Compound	Space group	System	experiment	Theory	Remark	Result
MgAu2Ga	P63/mmc	+0.5% biaxial strain in the (11-20) plane	-	r²SCAN	-	density of electronic states g(E) within roughly 0.2 eV on either side of the Fermi level 0.206 states/eV per atom; strain energy 0.350 meV per atom; average in-plane normal stress (+ tensile, − compressive) 0.727 GPa
K2SrPbSn2O7	P3	-	-	HSE06+BSE	-	median energy of optical excitations 7.109 eV
Zr5Ge3	P63/mcm	+2% biaxial strain in the (0001) plane	unstrained Zr5Ge3 (D8_8, P63/mcm): a = 7.99, c = 5.59 Å; unstrained Zr5Ge3 (Mn5Si3 type, P63/mcm): density = 7.29 g/cm³ (x-ray density)	r²SCAN	-	unit-cell parameter a 8.239 Å; length of lattice vector c 5.574 Å; ρ 6.831 g/cm³; average distance from each atom to its closest neighbor 2.798 Å; shortest Zr–X distance (X in the first shell) 2.787 Å; largest Zr–ligand distance in the first coordination shell 3.656 Å
Mn2Ga2AlIn	Cm	-	-	PET-OMat-S (machine-learned potential)	-	ΔH_f -0.08 eV atom⁻¹
Cu2ZnGeS4	Pmn21	external pressure of 12 GPa	-	HSE	-	atomic volume 16.6 Å3/atom
SnGeO3	R-3	under uniaxial strain of -1% in the [11-20] direction	-	r2SCAN+rVV10	-	atomic volume 14.5 Å3/atom
Mo4AlGeC2	P-6m2	-2.4% isotropic strain within the (10-10) plane	-	r2SCAN+rVV10	-	computed VBM–CBM gap 0.00 eV
Ir3Co	I4/mmm	-	-	HSE12s	-	density of electronic states g(E) within roughly 0.2 eV on either side of the Fermi level 0.425 states/eV per atom; degree of spin polarisation around E_F 0.22 %; maximum site-projected spin moment 2.546 μB
VPtS2Te2	P2/m	-	-	r2SCAN+D3(BJ)	-	⟨d⟩ from the V site to its 4 NNs 2.386 Å
Cu2ZnSiSSe3	Cm	-	-	PET-OMat-S (machine-learned potential)	-	lowest optical-branch frequency at the BZ center (negative for an imaginary mode) 63.53 1/cm
BaSr2S3	C2/m	-	-	HSE	-	E − E(Immm ordering) -3.102 meV per atom; harmonic mean of the directional hole effective masses 0.554 m₀
GdNbO4	C2/c	ε = +2% along [010], all other strain components zero	-	PBE0	-	magnetization M 1.17 Bohr magnetons per atom
Au2PbSb	P4/mmm	-	-	SevenNet-l3i5 (machine-learned potential)	-	B_0 65 GPa
KNaMnCl6	C2	parallel spins	-	r²SCAN	-	magnetization M 0.33 Bohr magnetons per atom
VMo2TaS8	P3m1	-	-	HSE	doubtful: it includes the strain energy of another functional's geometry	ΔH_f -0.99 eV atom⁻¹
Li3Sn	Fm-3m	-	-	PET-OMat-S (machine-learned potential)	-	ΔH_f -0.40 eV atom⁻¹